Simulation summary

[r2SCAN] Pd3Cu2 in R-3m, at 8 GPa: mean density of states in a window of roughly ±0.2 eV centred on E_F = 0.802 states/eV per atom
[optB88-vdW] ZnCo2Nb in Fm-3m, no. 225, +1.2% biaxial strain in the (001) plane: mean density of states in a window of roughly ±0.2 eV centred on E_F = 0.726 states/eV per atom, Fermi-surface average of v_F = 2.175 10⁵ m/s, spin polarisation near the Fermi level = 44.17 %, largest on-site spin moment = 0.494 μB
[r2SCAN+D3(BJ)] PdPt5 in Cmmm, no. 65, +4.5% shear strain between [001] and [100]: mean density of states in a window of roughly ±0.2 eV centred on E_F = 1.614 states/eV per atom, strain energy per atom = 7.001 meV per atom, tangential stress = 3.539 GPa
[HSE06] Al2IrY in Cmcm, no. 63: mean density of states in a window of roughly ±0.2 eV centred on E_F = 0.487 states/eV per atom
[HSE06] PbV2 in I4/mmm, no. 139: mean density of states in a window of roughly ±0.2 eV centred on E_F = 0.465 states/eV per atom, Fermi-surface average of v_F = 4.066 10⁵ m/s, G_VRH = 58.83 GPa, VRH Young's modulus = 156.1 GPa, C11 = 229.7 GPa, C12 = 148.8 GPa
[HSEsol+SOC] ScPtPd2 in P4/mmm: mean density of states in a window of roughly ±0.2 eV centred on E_F = 0.483 states/eV per atom, Fermi-surface average of v_F = 4.770 10⁵ m/s
[BLYP] Mo2RuNi in Cmmm: mean density of states in a window of roughly ±0.2 eV centred on E_F = 0.833 states/eV per atom, Fermi-surface average of v_F = 4.000 10⁵ m/s, relative energy E_rel (reference: P4/mmm structure) = 43.03 meV per atom
[LDA] Ru3ScB2 in P6/mmm, no. 191: mean density of states in a window of roughly ±0.2 eV centred on E_F = 0.611 states/eV per atom
[LDA] Pd2HfMg in Fm-3m, no. 225, +2% biaxial strain in the (111) plane: mean density of states in a window of roughly ±0.2 eV centred on E_F = 0.591 states/eV per atom, Fermi-surface average of v_F = 5.931 10⁵ m/s
[TM] Al3CoTi2 in R-3m, no. 166: mean density of states in a window of roughly ±0.2 eV centred on E_F = 0.951 states/eV per atom
[LDA] Al5Ir4W in P4/mmm, no. 123: mean density of states in a window of roughly ±0.2 eV centred on E_F = 0.439 states/eV per atom
[r2SCAN] PtLaGe in P63/mmc, no. 194: mean density of states in a window of roughly ±0.2 eV centred on E_F = 0.907 states/eV per atom, polarization-averaged intraband plasma energy = 4.398 eV, Drude plasma frequency for light polarized in the basal plane = 4.894 eV, bare c-axis plasma frequency ω_p,c = 3.185 eV, product of resistivity and electron mean free path, averaged over directions = 11.75 10⁻¹⁶ Ω m², ρ_0λ within the basal plane = 10.89 10⁻¹⁶ Ω m²
[r2SCAN] KRbO6 in C2/m, no. 12: mean density of states in a window of roughly ±0.2 eV centred on E_F = 1.563 states/eV per atom
[OFR2] Nb2V2CN3 in P4mm, no. 99, on the lattice of Ti2Nb2CN3: mean density of states in a window of roughly ±0.2 eV centred on E_F = 0.766 states/eV per atom
[r2SCAN] Zn6AgBa in P4/mmm, no. 123 (remark: doubtful): mean density of states in a window of roughly ±0.2 eV centred on E_F = 0.451 states/eV per atom
[TASK] MnAuS2 in R-3m, no. 166, on the lattice of AuCoS2: mean density of states in a window of roughly ±0.2 eV centred on E_F = 0.436 states/eV per atom, Fermi-surface average of v_F = 3.263 10⁵ m/s, spin polarisation near the Fermi level = 53.34 %, largest on-site spin moment = 3.708 μB
[PBEsol+SOC] RuNa2Br6 in Fm-3m, no. 225: mean density of states in a window of roughly ±0.2 eV centred on E_F = 0.520 states/eV per atom, largest on-site spin moment = 1.323 μB, maximum absolute site-resolved orbital moment m_orb = 0.199 μB
[GFN1-xTB (tight binding)] WNbSSe3 in P3m1, no. 156: mean density of states in a window of roughly ±0.2 eV centred on E_F = 0.789 states/eV per atom
[rVV10] MoZrSe4 in P-6m2, no. 187, on the lattice of TiMoSe4: mean density of states in a window of roughly ±0.2 eV centred on E_F = 0.245 states/eV per atom
[LDA] Mn2B in I4/mcm, at 8 GPa: mean density of states in a window of roughly ±0.2 eV centred on E_F = 0.742 states/eV per atom
[HSE06] Al2ZnSc3 in P4/mmm, no. 123, -3% biaxial strain in the (110) plane: mean density of states in a window of roughly ±0.2 eV centred on E_F = 0.395 states/eV per atom, strain energy per atom = 23.02 meV per atom, mean biaxial stress (tension positive) = -6.877 GPa
[LDA] NiCu2W in P4/mmm, no. 123, on the lattice of WRu2Ni: mean density of states in a window of roughly ±0.2 eV centred on E_F = 1.801 states/eV per atom, Fermi-surface average of v_F = 1.770 10⁵ m/s, spin polarisation near the Fermi level = -7.35 %, largest on-site spin moment = 0.603 μB
[AM05] Ba2TiS2Te2 in I4/mmm: mean density of states in a window of roughly ±0.2 eV centred on E_F = 0.209 states/eV per atom
[PBEsol+U] RhCaSi in P4/nmm, no. 129: mean density of states in a window of roughly ±0.2 eV centred on E_F = 0.476 states/eV per atom